Formula; Case; Functional; Remark; log10(k_rev/s⁻¹) at 300 °C, per site at unit coverages
reaction Mo(N(CH3)2)* + H* → Mo* + HN(CH3)2* on Mo(111); -; harmonic transition-state theory on rev-vdW-DF2; this method missed its lab check on barriers; 8.1
surface reaction CH3NH(ads) → CH2NH(ads) + H(ads) on C49-TiSi2(021) with Si termination (lattice parameters a < c < b); -; harmonic transition-state theory on r²SCAN+rVV10//rev-vdW-DF2; "the same calculation in rev-vdW-DF2 missed its lab check on barriers; the surface itself rearranges"; 4.1
the reaction NH3* + F* → NH2* + HF* on Rh(211); -; harmonic transition-state theory on rev-vdW-DF2; this method missed its lab check on barriers; 8.5
the reaction RuCl2(CO)2* → RuCl2(CO)* + CO* on Ru(0001) precovered with 9.8 O per nm²; 1.02 nm² cell; harmonic transition-state theory on RPBE//rev-vdW-DF2; "the layer rearranges into a higher form than its reference, and a lower one may exist; the barrier may be too high, as the path starts above the reactants' lowest state"; 4.0
(CH3)3CN(ads) → CH3C(CH2)(CH3)N(ads) + H(ads) on MoSi2(112) (tetragonal, Si termination, N precoverage 7.3 nm⁻²); 1.24 nm² cell; harmonic transition-state theory on RPBE//rev-vdW-DF2; "the surface itself rearranges; the layer rearranges into a higher form than its reference, and a lower one may exist; the layer has a lower arrangement that the search missed; may include a further rebuilding of the surface; may be too fast, as any rise to the separated fragments isn't counted"; -5.2
the reaction TaI5* + AlH2* → TaI4* + AlH2I* on Al-terminated Al3Ta(110); -; harmonic transition-state theory on optB88-vdW//rev-vdW-DF2; "the same calculation in rev-vdW-DF2 missed its lab check on barriers; further bonds break past the saddle"; -2.6
splitting of W(CH3)Br4* into co-products WBr4* and CH3* on the (110) face of tungsten; -; harmonic transition-state theory on r²SCAN+rVV10//rev-vdW-DF2; "the same calculation in rev-vdW-DF2 missed its lab check on barriers; the saddle has no imaginary mode on a rigid slab; a reactant or product has no intact minimum; further bonds break past the saddle"; 2.8